Calculations on LaPdCu (Pnma, #62) with r²SCAN yield a density of 8.17 g/cm³, an energy above competing phases of 22 meV/atom, a cohesive energy of 4.54 eV/atom and a states at Fermi level of 0.57 per eV per atom.
With r2SCAN+U, we obtain for Na3Ni3PtO8 (C2/m) a density of 5.81 g/cm³ and an energy above competing phases of 12 meV/atom.
With r2SCAN+rVV10, we obtain for tellurium(IV) fluoride (P212121, #19) a density of 4.32 g/cm³, an energy above competing phases of 31 meV/atom and a cohesive energy of 3.45 eV/atom. When it is measured, the density is 4.22 g/cm³ (orthorhombic, single crystal, pycnometry).
With r²SCAN, we obtain for arsenic (P-3m1, #164) a density of 4.53 g/cm³ and a cohesive energy of 2.88 eV/atom. Measurements on As (R-3m) find a cohesive energy of 69 kcal/mol (0 K). Measurements on As (α, R-3m) find a density of 5778 kg/m³ (299 K).
Calculations on KFe2P2 (I4/mmm) with r²SCAN yield a density of 3.61 g/cm³, a cohesive energy of 3.88 eV/atom and a states at Fermi level of 0.442 per eV per atom.
Calculations on Ge2AsTe2 (R-3m, #166) with r2SCAN+rVV10 yield a density of 6.00 g/cm³, an energy above competing phases of 40 meV/atom, a cohesive energy of 3.26 eV/atom and a states at Fermi level of 0.11 per eV per atom.
Calculations on LiNiO2 (Pna21) with r2SCAN+U yield a density of 3.83 g/cm³ and an energy above competing phases of 167 meV/atom. Experiment gives LiNiO2 (R-3m) a density of 4.8 g/cm³.
With r2SCAN+D4, we obtain for AgScP2Se6 (P-31c, #163) a density of 4.67 g/cm³ and an energy above competing phases of -55 meV/atom.